Simulation summary

## monoclinic NaOH [P21/m], (010) surface, 5.1 Å film
DFT (r2SCAN) results
separation of the film's two opposite outermost atomic planes: 4.559 angstrom
shortest nearest-neighbor distance: 0.964 angstrom

## hexagonal Zr<sub>2</sub>Ti<sub>3</sub>Nb [P-6m2]
DFT-PBEsol results
mean atomic volume: 18.5 Å³/atom